Calculated properties

According to TASK, N-on-O substitutional defect near the amorphous Al2O3/amorphous InGaZn4O7 heterointerface (at a depth of 0.0 Å in amorphous Al2O3 from interface 1, with 2 Al and 2 Zn nearest neighbors) (remark: one site in one model; the glass itself may hold the carrier; not converged with the cell's size; the same calculation in HSE06 missed its lab check) has a +1/-1 trap level above the valence band edge of amorphous InGaZn4O7 of 0.65 eV.
At the DFT (PBEsol) level, zinc blende BeO with Mg on 4.17% of the cation sites (stress-free, one quasi-random Be46Mg2O48 cell) (remark: not checked against measurements) shows an a lattice parameter of 3.831 angstrom.
At the DFT (r2SCAN) level, Au on Si's site in 3C-SiC (F-43m) (in its lowest form at each charge) (remark: the spin is unsure; not checked against measurements) shows a triply degenerate eigenvalue of the elastic dipole tensor (q = 0, > 0 for dilatation of the crystal) of 12.4 eV.
At the r²SCAN ΔSCF level, an O atom (of a hydroxyl; neighbours Ga at 1.96 Å (which has 4 O), Zn at 2.07 Å (4 O), Ga at 2.09 Å (4 O); H at 0.980 Å; 0.98 Å from the defect) at interstitial H (charge -1; as a hydroxyl; nearest metals Ga at 2.3 Å, Ga at 2.6 Å, Zn at 2.6 Å, Ga at 2.7 Å and In at 2.9 Å) in amorphous indium gallium zinc oxide with an atomic ratio of In:Ga:Zn = 3:2:1 (remark: a learned potential made the glass; it may ionize in a larger cell; metals trap two of the electrons, and in HSE06 such forms are almost never as stable as charge +1; without the cell's charged background, about 0.2 eV higher per unit of positive charge) shows a ΔEB(O 1s) with respect to the pristine-film O average of 2.40 eV.
According to r²SCAN ΔSCF on r²SCAN+rVV10 geometries, a C atom (in C12H31MoN4; bonded to 3 H and N; C-N 1.46 Å; one of 2 alike) of reacted Mo(NtBu)2(NMe2)2 (turned into C12H31MoN4 (with H from the slab, on O)) on Si(100)-(2×1):H,OH with one of each on every dimer and all OH along the same edge of the row (adsorbate coverage of 0.42 per nm²) (remark: not checked against measurements; the surface is metastable, as it has a lower form; other products may be lower) has a C 1s binding energy shift with respect to C bonded to 3 H and N in vapour-phase Mo(NtBu)2(NMe2)2 of -1.21 eV, an initial-state part of the C 1s shift (relative to C bonded to 3 H and N in gaseous Mo(NtBu)2(NMe2)2) of 0.02 eV and a final-state (screening) part of the C 1s shift (relative to C bonded to 3 H and N in gaseous Mo(NtBu)2(NMe2)2) of -1.23 eV.
At the r²SCAN with HSE06 band edges level, the Ca_B defect in monoclinic Al7BN8 (Cm, monoclinic) (ordered phase of the alloy) (remark: a further charge may be stable; this method missed its lab check) shows a highest stable charge state of 0.00 e and a lowest stable charge state q of -1 e.
At the DD-PBE0 on HSE06 geometries level, a Ca_Hf-Ti_Hf pair in monoclinic hafnium oxide (charge -1, spin 1/2, about C1 symmetry, nucleus: Hf with 7 O at 2.04 to 2.21 Å, 2.17 Å from the atom with the most spin) (remark: this charge is never the stable one) shows an atomic spin population (Voronoi partitioning) of -0.006 electrons.
At the DFT (r2SCAN) level, Rh on N's site in Ta4N5 (I4/m) (the lowest of the inequivalent sites, rich limits set by the pure elements or spontaneous vacancies, ignoring other compounds) (remark: not checked against measurements) shows a solution energy of Rh under Ta-rich conditions, relative to bulk Rh of 1.03 eV and a solution energy of Rh under N-rich conditions, relative to bulk Rh of 2.60 eV.
According to r²SCAN+rVV10, the etch reaction 1/2 La2O3(s) + 3 HCl(g) + CO(g) → LaCl3(CO)(g) + 1.5 H2O(g) of La2O3 (bulk) (P-3m1) has an energy change of the overall reaction per etched atom of 0.00 eV.
At the r²SCAN+rVV10 level, the reaction PH2C(CH3)3(g) → PHC(CH3)3* + H* (dissociative adsorption; PHC(CH3)3 goes to the Ga atom and H to the P atom) at the two atoms of one dimer (bare Ga and bare P) on clean mixed-dimer 2×4 reconstruction of GaP(001) (simulation box cross-sectional area: 2.36 nm2) shows an equilibrium length of the product's newly created P-Ga bond of 2.34 angstrom and an equilibrium length of the product's newly created H-P bond of 1.42 angstrom.
At the hybrid DFT (HSE06) level, interstitial H near the interface of Hf0.5Zr0.5O2/SiO2 on Si(001) (0.7 Å into the amorphous SiO2 from interface 1, the upper (001) face of Si against SiO2, bonded to 2 Si at charge +1, bonded to 1 Si at charge -1) (remark: one site in one model; its rebonding leaves an atom further out short of a bond) shows a net spin polarization N↑ − N↓ in charge state 0 of 1 Bohr magnetons, a d_min of the H atom (bond to Si, q = 0) of 1.482 angstrom, an IAO charge on the hydrogen atom (q = 0) of -0.18 e and a Hirshfeld spin moment of the Si atom carrying the most spin, charge state 0 of 0.51 Bohr magnetons.
According to TASK on r²SCAN+rVV10 geometries, a shorted capacitor of polar (Pca21) HfO2 (001) between Mo(110) electrodes (8 cation planes thick, bcc Mo strained to fit the film, abrupt single-domain model, polarization counted from cubic fluorite, with 1/2 H added for each outermost cation at its top interface, polarized away from the top interface) (remark: the same calculation in HSE06 missed its lab check) has a Φn (P pointing away from the interface) of 2.27 eV, an n-type Schottky barrier with polarisation pointing towards the interface of 2.86 eV, a Φp (P pointing away from the interface) of 3.59 eV and a p-type SBH (polarization into the interface) of 3.00 eV.
According to TASK, a V_N–2H complex near the interface of Si3N4 on the polar Al0.25Ga0.75N faces (1.2 Å on the a-Si3N4 side of interface 1, Al0.25Ga0.75N(0001) metal face) (remark: one site in one model; shallow levels aren't counted; the defect moves or rebonds away from this site) has a charge state with minimum formation energy at the Al0.25Ga0.75N VBM of 3 e and a q (EF at Al0.25Ga0.75N CBM) of -1 e.
According to DFT (r2SCAN), the substitutionally Sc-doped Σ5 (310)[001] symmetric tilt GB in fcc Cu (coverage of 1 Sc per 0.20 nm² of grain boundary, loaded in tension perpendicular to the boundary at 0 K without Poisson contraction, 40-site bicrystal supercell with a smallest lateral dimension of 3.6 Å and boundaries separated by 12 Å, strain referenced to the pristine bicrystal's length) has a d(Cu–Cu) of the most-stretched pair at the stress maximum of 3.70 angstrom, a radius of the biggest void at the stress peak, to the nearest nucleus of 2.1 angstrom and a maximum sideways shift between adjacent atoms at the stress peak of 0.4 angstrom.
According to RPBE//rev-vdW-DF2, dissociation of adsorbed SiI3N(CH3)2 into SiI2N(CH3)2* and I* on Si-terminated Mo5Si3(110) (remark: no saddle was found on the path; the reactant is unbound in this method, so this means little) has a maximum energy along the proposed reaction path, relative to the adsorbed reactant of 0.05 eV.
According to DFT (r2SCAN), a vacancy of Cu next to interstitial H in Cu2O (Pn-3m) (charge 0, C3v symmetry, atom: the defect's H, with 1 O as neighbours) (remark: may depend on the cell's size and k-points) has an ωE (stiffest axis, all other atoms clamped) of 2371 cm^-1, a single-atom vibrational frequency along the axis of intermediate stiffness with all other atoms frozen of 1133 cm^-1 and a ν̃_E (softest axis, all other atoms fixed) of 1132 cm^-1.
According to rev-vdW-DF2, the band of the Si-O stretch of O bonded to Ga and Si (one mode per cell) at the reacting site after the step O-SiH2(NEt2)* + H2O → O-SiH2(OH)* + HNEt2 (earlier: SiH2(NEt2)2 binds at O-H and loses NEt2 as HNEt2) on amorphous InGaZnO4 surface carrying 6.9 × 10¹⁴ OH/cm² (computational cell 1.2 nm² in area) (remark: one small patch, and a learned potential made the glass; the product may have lower forms) has a ⟨d⟩ of the stretching bonds of 1.637 angstrom.
According to PBEsol ΔSCF on r²SCAN+rVV10 geometries, a C atom (in a molecule with no bond to the surface; bonded to 3 H and C; one of 2 alike) of intact adsorbed ZnEt2 on α-cristobalite SiO2(101) with 2.4 OSiMe3 and 2.4 OH per nm² (coverage 0.61 per nm²) (remark: not checked against measurements; one of several forms of this termination) has a C 1s CLS referenced to C bonded to 3 H and C in the free ZnEt2 molecule of -1.42 eV.
According to HSE06 ΔSCF on r²SCAN+rVV10 geometries, a C atom (in C2H3O2; bonded to 3 H and C) of reacted acetic acid (split into C2H3O2 (on Ti) and H (on O)) on bare rutile TiO2(110) (coverage 0.87 per nm²) (remark: other products may be lower) has a C 1s binding energy (referenced to the vacuum level of the adsorbate-free surface, calibrated to one measured line) of 291.32 eV.
At the DFT (PBEsol) level, the band of the Al-N stretch of NH2 bonded to Al (one mode per cell) at the reacting site after the step N-H* + Hf(NEtMe)4 → N-Hf(NEtMe)3* + HNEtMe on AlN(10-10) fully covered with Al–NH2 and N–H groups (one adsorbate per top-layer Al or N) (computational cell 0.9 nm² in area) (remark: the product may have lower forms) shows a band position (harmonic approximation) of 700 cm^-1.
At the ωB97M-V with measured sublimation enthalpies and rev-vdW-DF2's formation energy of the solid level, the reaction CoCp2(g) + 10/3 SiH2Cl2(g) → CoSi2(s) + 2/3 CpH(g) + 4/3 SiHCl3(g) + 10/3 C2H2(g) + H2(g) + 8/3 HCl(g) (remark: this method missed its lab check) shows a ΔH_298K for the reaction of 5.93 eV.
According to PBE0-D3(BJ)/SMD//B3LYP-D4, the wet-chemical step in which aqueous HF2⁻ breaks the Si-Cl bond on post-halogen-etch silicon (modeled as the cluster Si(SiH3)3-Cl) (1 further explicit water, etchant at 1 mol/L, associative path) (remark: this method missed its lab check; with so few waters the barrier may be far off) has an activation free energy at 25 °C (largest rise from the reactants or any earlier minimum) of 27.2 kJ/mol and a log10 of the Eyring rate constant per bond (s⁻¹) at 25 °C and 1 M etchant of 8.0.
According to PBEsol on r²SCAN+rVV10 geometries, a ferroelectric Pca2_1 Hf0.5Zr0.5O2(001) film sandwiched between Ti-terminated TiN(111) electrodes under short-circuit conditions (8 cation layers thick, ordered alloy, rock-salt TiN strained to match the film, abrupt interfaces, single domain, polarization referenced to cubic fluorite, 1/2 extra O per outermost cation at the top interface, polarization pointing away from that interface) (remark: not checked against measurements; the film became distorted at an interface) has an out-of-plane electric field in the film (negative when opposite to the polarization) of -1.9 MV/cm.
At the optB88-vdW//rev-vdW-DF2 level, AlH2Br adsorbate on D0₂₃-type ZrAl3(110), Al termination (remark: the same calculation in rev-vdW-DF2 missed its lab check on binding energies) shows an adsorption free energy in the harmonic approximation at 200 °C and 10 Pa of -0.83 eV, an adsorption free energy in the harmonic approximation at 300 °C and 10 Pa of -0.57 eV and an adsorption free energy in the harmonic approximation at 400 °C and 10 Pa of -0.31 eV.